Calculations on ScHfNO$_{2}$ in I2$_{1}$2$_{1}$2$_{1}$ (biaxially strained by +2% in the (001) plane) with DFT-PBEsol yield a hole eff. mass (directional harmonic avg.) of 0.959 m_e, an E(ε) − E(0) of 11.93 meV atom⁻¹ and a mean biaxial stress (tension positive) of 8.041 GPa.
With DFT (LDA), we obtain for BiO2 in C2/c (+3% biaxial strain in the (001) plane, other dimensions held) a hole eff. mass (directional harmonic avg.) of 3.214 m_e.
Calculations on strontium zinc fluoride (SrZnF$_{4}$) in Cmcm with DFT-PBEsol (remark: doubtful) yield a hole eff. mass (directional harmonic avg.) of 2.534 m_e.
Calculations on Mg$_{5}$ZnSTe$_{5}$ in P3m1 with PBEsol+U+SOC yield a hole eff. mass (directional harmonic avg.) of 0.329 m_e.
With PBEsol+D3(BJ), we obtain for SiBiTe$_{3}$ in R$\bar{3}$ a hole eff. mass (directional harmonic avg.) of 0.088 m_e.
With OFR2, we obtain for cubic SrTiO3 in Pm-3m (+3% shear strain between [001] and [110]) a hole eff. mass (directional harmonic avg.) of 1.140 m_e, a median energy of optical excitations of 5.653 eV, an E(ε) − E(0) of 3.887 meV atom⁻¹ and a tangential stress of 3.497 GPa.
Calculations on sodium silver thallium fluoride (Na$_{2}$AgTlF$_{6}$) in R3 with SG4 (remark: doubtful) yield a hole eff. mass (directional harmonic avg.) of 6.098 m_e.
With DFT-r2SCAN, we obtain for BaCaPH in P6$_{3}$mc a hole eff. mass (directional harmonic avg.) of 1.730 m_e, a VRH shear modulus G of 17.10 GPa, an aggregate Young's modulus Y (VRH) of 44.12 GPa, a second-order elastic constant C$_{11}$ of 66.99 GPa and a second-order elastic constant C$_{12}$ of 30.60 GPa.
Calculations on sodium manganese bismuth oxide (Na$_{3}$Mn$_{2}$BiO$_{6}$) in C2 (biaxially strained by +2.25% in the (001) plane) with EV93 (remark: doubtful) yield a hole eff. mass (directional harmonic avg.) of 1.898 m_e.
With LAK, we obtain for ordered CdSe$_{0.125}$Te$_{0.875}$ in Pmm2 a hole eff. mass (directional harmonic avg.) of 0.269 m_e.
With rev-vdW-DF2, we obtain for SrGe$_{2}$I$_{6}$ in C2/m (biaxially strained by -2% in the (001) plane) (remark: doubtful) a hole eff. mass (directional harmonic avg.) of 0.947 m_e.
Calculations on TeI4 in I41/amd with PBEsol+D3(BJ) (remark: doubtful) yield a hole eff. mass (directional harmonic avg.) of 1.889 m_e.
With DFT-PBEsol, we obtain for Rb$_{2}$CaSe$_{2}$O$_{8}$ in R$\bar{3}$m (biaxially strained by -0.75% in the (0001) plane) (remark: doubtful) a hole eff. mass (directional harmonic avg.) of 3.586 m_e.
Calculations on C$_{4}$H$_{4}$N$_{8}$ in P2$_{1}$/c (at 6 GPa) with r²SCAN+D4 (remark: doubtful) yield a hole eff. mass (directional harmonic avg.) of 2.059 m_e.
With optB88-vdW, we obtain for cesium silver gold chloride (Cs$_{2}$AgAuCl$_{6}$) in I4/mmm (uniaxial [001] strain of +2.4%) a hole eff. mass (directional harmonic avg.) of 0.368 m_e.
Calculations on Cs$_{2}$PdF$_{3}$I in Amm2 with DFT-PBEsol (remark: doubtful) yield a hole eff. mass (directional harmonic avg.) of 1.231 m_e.